1. monoclinic Sc<sub>6</sub>Se<sub>2</sub>TeS<sub>3</sub> [C2]: DFT-PBEsol N(E) within ~0.4 eV of E<sub>F</sub> 0.499 states/eV per atom, excess enthalpy over a mechanical mixture of Immm Sc<sub>3</sub>SeS<sub>2</sub> and Immm Sc<sub>3</sub>SeTe<sub>2</sub> 8.416 meV per atom
2. Zr4GaCo [I422]: TM N(E) within ~0.4 eV of E<sub>F</sub> 1.220 states/eV per atom
3. triclinic SrCuAuSn<sub>2</sub> [P1]: DFT-PBEsol N(E) within ~0.4 eV of E<sub>F</sub> 0.381 states/eV per atom, excess enthalpy over a mechanical mixture of C2/m SrCu<sub>2</sub>Sn<sub>2</sub> and C2/m SrAu<sub>2</sub>Sn<sub>2</sub> 2.658 meV per atom
4. orthorhombic Ge₂Hf₂PdZn [Pmc2₁], substitutional Au impurity at the Zn site (AuZn), on 1 of 4 sublattice sites: DFT-PBEsol N(E) within ~0.4 eV of E<sub>F</sub> 0.473 states/eV per atom
5. ThSi2-type YSi<sub>2</sub> [I4<sub>1</sub>/amd], Pt-on-Si substitution, site fraction 1/20: DFT-PBEsol N(E) within ~0.4 eV of E<sub>F</sub> 0.407 states/eV per atom
6. Ca4HfNb3N8 [R-3m]: DFT-HSE06 N(E) within ~0.4 eV of E<sub>F</sub> 0.234 states/eV per atom
7. A15 Mo<sub>3</sub>Si [Pm-3n], Cu-on-Si substitution, site fraction 1/8: DFT-PBEsol N(E) within ~0.4 eV of E<sub>F</sub> 0.471 states/eV per atom
8. orthorhombic W<sub>2</sub>VSnS<sub>8</sub> [Imm2]: MS-B86bl N(E) within ~0.4 eV of E<sub>F</sub> 0.218 states/eV per atom, spin polarization around the Fermi energy 31.79 %, maximum atom-resolved spin moment 1.301 μ_B
9. hexagonal Pd<sub>2</sub>Ni<sub>12</sub>Ge<sub>7</sub> [P-6], neutral missing Ge atom (site 3 of 3), 42 atoms/cell: DFT-HSE06 N(E) within ~0.4 eV of E<sub>F</sub> 0.323 states/eV per atom
10. hexagonal YbPt<sub>2</sub>B [P6<sub>2</sub>22], neutral missing B atom, 36 atoms/cell: BEEF-vdW N(E) within ~0.4 eV of E<sub>F</sub> 0.373 states/eV per atom
11. trigonal Ag<sub>2</sub>Cu<sub>3</sub>Al<sub>2</sub> [P3m1], In-on-Al substitution (site 3 of 4), 25% In substitution: DFT-HSE06 N(E) within ~0.4 eV of E<sub>F</sub> 0.209 states/eV per atom
12. rhombohedral Ta<sub>3</sub>MoS<sub>7</sub>Se [R3m], neutral missing Ta atom (site 3 of 3), 36 atoms/cell: HSEsol N(E) within ~0.4 eV of E<sub>F</sub> 0.446 states/eV per atom
13. tetragonal Ca<sub>2</sub>Pt<sub>3</sub>InAl<sub>4</sub> [P-4m2], neutral In interstitial, 30 atoms/cell: r2SCAN+SOC N(E) within ~0.4 eV of E<sub>F</sub> 0.402 states/eV per atom
14. NbRhPtPd [I-4m2], Ir substituting for Rh, 11.1% Ir: DFT-r2SCAN (remark: doubtful: differences from other cells or methods may come from unequal k-meshes, smearings or other settings) N(E) within ~0.4 eV of E<sub>F</sub> 0.636 states/eV per atom
15. cubic Ca<sub>6</sub>InO<sub>8</sub> [Fm-3m]: BEEF-vdW N(E) within ~0.4 eV of E<sub>F</sub> 0.708 states/eV per atom
16. cubic perovskite SrFeO3 [Pm-3m], Ge substituting for Fe, 25% Ge: DFT-r2SCAN N(E) within ~0.4 eV of E<sub>F</sub> 0.111 states/eV per atom, cell spin magnetic moment 12 μ_B, maximum atom-resolved spin moment 3.360 μ_B